Calculated properties

CdSnN2 (P-4m2) | PBE+D3 | lowest optical phonon at the zone centre (negative if imaginary): 94.95 cm⁻¹
inverse spinel magnesium gallate (Imma) | MACE-MPA-0 (machine-learned potential) | shear modulus (Hill average): 84.83 GPa | Young's modulus (Hill average): 217.7 GPa | Poisson's ratio (Hill average): 0.283 | longitudinal speed of sound in a polycrystal: 7.384 km/s | transverse speed of sound in a polycrystal: 4.061 km/s | elastic Debye temperature: 615.4 K